DFT results

β-Si3N4(0001) (6.0 NH2/nm², 6.0 NH/nm²), surface N atom (bonded to 2 H and Si, and to Si of the adsorbate; donating an H bond to N; level with the adsorbate-free surface's top heavy atom) beside intact adsorbed SiCl2, surface concentration Γ = 0.67 nm⁻² by HSE06 ΔSCF on r2SCAN+rVV10 geometries (remark: its lab check passed, but had no case like this; at best metastable, as a reacted form is lower) → N 1s binding energy (referenced to the vacuum level of the adsorbate-free surface, calibrated to one measured line) 403.02 eV, N 1s core-level shift with respect to the substrate line 2.58 eV
(101) face of alpha-cristobalite SiO2 carrying 4.9 hydroxyls per square nanometre as single silanols, N atom (in a molecule with no bond to the surface; bonded to 2 C and Hf; accepting an H bond from O; one of 4 alike) of intact adsorbed Hf(NEt2)4, surface concentration Γ = 0.61 nm⁻² by HSE06 ΔSCF on r2SCAN+rVV10 geometries (remark: its lab check passed, but had no case like this; at best metastable, as a reacted form is lower) → N 1s binding energy (referenced to the vacuum level of the adsorbate-free surface, calibrated to one measured line) 402.88 eV